{"formula": "gaseous RhI4", "case": "name: rhodium tetraiodide", "xc": "B2GP-PLYP-D3(BJ)//ωB97X-D3(BJ)", "remark": "not checked against measurements; a ground state's spin is unsure; spin-contaminated; probably a little low, as the bonds to iodine come out too short", "vertical detachment energy of the anion [eV]": 4.27}
{"formula": "hydrogenated amorphous silicon carbon nitride (SiCN:H) with 39 at.% H (model composition Si36N22C28H54)", "case": "one Xe atom, most stable site in a single supercell, center 2.69 Å from the nearest unperturbed host atom, shortest guest–host distance d(Xe–H) = 2.78 Å", "xc": "PBE0-D3(BJ) on r2SCAN+rVV10 geometries", "remark": "not checked against measurements; the glass is a bond-switching model", "solution energy (relative to the free gas, negative if bound) [eV]": -0.30}
{"formula": "SiCl4/NiSi(010) (Ni/Si-terminated, axis convention b < a < c)", "xc": "RPBE//rev-vdW-DF2", "remark": "the same calculation in rev-vdW-DF2 missed its lab check", "adsorption energy E_ads (negative = bound) [eV]": 0.28, "formation energy w.r.t. HCl(g) + SiH4(g) + H2(g) [eV]": -2.47}
{"formula": "hydroxylated α-cristobalite SiO2(101) with 4.9 single silanols per nm²", "case": "reaction O-Si(nPr)(OMe)2* + H2O → O-Si(OH)(OMe)2* + C3H8 (co-reactant's ligand exchange; following O-H* + Si(nPr)(OMe)3 → O-Si(nPr)(OMe)2* + MeOH; the grafted Si is bonded to one O of the surface), slab model with a 1.63 nm² lateral cell", "xc": "r2SCAN+rVV10", "remark": "not checked against measurements", "binding energy before reaction (negative if bound) [eV]": -0.63, "reaction energy from separated reactants to separated products [eV]": -1.07, "ΔE_rxn from the separated reactants to the separated products, at the most favourable site found [eV]": -1.15, "reaction energy to the adsorbed product state, referenced to the separated reactants, before desorption [eV]": -1.40, "desorption energy E_des (gaseous product) [eV]": 0.33}
{"formula": "wurtzite Ga0.75Sc0.25N with In on 12.5% of the cation sites", "case": "stress-free, one quasi-random Ga30Sc12In6N48 cell", "xc": "r2SCAN+rVV10", "remark": "this method missed its lab check", "ε∞,⊥": 5.83, "electronic dielectric constant along [0001]": 6.02}
{"formula": "bare Cu(111) slab", "case": "reaction AlEt3 → C6H14Al* + H* (by C-H scission; AlEt3 = triethylaluminium), 0.88 nm² of surface per supercell", "xc": "rev-vdW-DF2//r2SCAN+rVV10", "remark": "r2SCAN+rVV10 missed its lab check on barriers; crowded by its periodic images", "activation energy from the adsorbed state [eV]": 0.94, "TS energy relative to separated reactants [eV]": -0.08}
{"formula": "gas-phase dissociative ionization e⁻ + Al(OEt) → Al⁺ + OEt + 2 e⁻", "xc": "PBE0-D3(BJ)//ωB97X-D3(BJ)", "remark": "not checked against measurements; a structure keeps a stray imaginary mode", "thermochemical threshold at 0 K [eV]": 10.85}
{"formula": "amorphous In-Ga-Zn oxide (In:Ga:Zn = 1:3:6)", "case": "O atom (neighbours Zn at 1.86 Å (which has 4 O), Zn at 1.90 Å (4 O), Zn at 1.92 Å (4 O)), defect-free, quenched sample 1, 1 eV broadening, energy scale calibrated to ZnO's measured peak", "xc": "r2SCAN with half a core hole", "remark": "such values missed their lab check; a learned potential made the glass", "O K-edge onset energy (σ = 0.25 Mb) [eV]": 531.53, "O K-edge XAS centroid (528–548 eV) [eV]": 538.68, "O K-edge XANES peak energy (peak 1 of 2) [eV]": 536.8, "O K-edge absorption peak energy (2nd of 2 peaks) [eV]": 542.5}